r2SCAN+rVV10 run on AgAl(AsO4)F [C2/c] finished: density = 5.35 g/cm³, energy above competing phases = -6 meV/atom, cohesive energy = 4.82 eV/atom
r2SCAN run on Li11Ti5O16 [P-1] finished: magnetic moment = 0.0 μB per atom